Computed values

Within DFT-r2SCAN, TlCu2FeS3 in Pma2, no. 28 is found to have a net moment of 0.00 μB per atom.

Within r2SCAN+rVV10, Rb2NaHoF6 in Fm-3m (remark: 4f moments left out) is found to have a net moment of 0.00 μB per atom.

Within DFT-HSE06, B5PS4 in P3m1, no. 156 is found to have a net moment of 0.00 μB per atom.

Cr3TeBr7 in P3m1, no. 156 was studied in r2SCAN+U (remark: the magnetic order is undecided), where its net moment equals 0.00 μB per atom.

schafarzikite-type CoAs2O4 was studied in r2SCAN+U, where its net moment equals 0.00 μB per atom.

Within optB86b-vdW, AlCl2F in Cmc21, no. 36 is found to have a net moment of 0.00 μB per atom.

SmRu3B2 in P6/mmm, no. 191 was studied in DFT-r2SCAN (remark: 4f moments left out), where its net moment equals 0.00 μB per atom.

Within DFT-r2SCAN, BaSrCrWO6 in F-43m is found to have a net moment of 0.20 μB per atom.

AlHfTaO6 in P-31c, no. 163 was studied in DFT-PBE, where its net moment equals 0.00 μB per atom.

MnGa2F8 in P-1, no. 2 was studied in r2SCAN+rVV10 (remark: the magnetic order is undecided), where its net moment equals 0.00 μB per atom.

Within DFT-r2SCAN, Li3YSb2 in P-3m1, no. 164 is found to have a net moment of 0.00 μB per atom.

Within r2SCAN+U+rVV10, K2MnO4 in C2/m is found to have a net moment of 0.00 μB per atom.

Li3TlHg2Te4 in R3m, no. 160 was studied in DFT-r2SCAN, where its net moment equals 0.00 μB per atom.

La2SeCl2F2 in R-3m, no. 166 was studied in r2SCAN+rVV10, where its net moment equals 0.00 μB per atom.

GdPd6Bi in Fm-3m, no. 225 was studied in DFT-PBE, where its net moment equals 0.88 μB per atom.

D019 MoRh3 in P63/mmc, no. 194 was studied in DFT-PBE, where its net moment equals 0.00 μB per atom.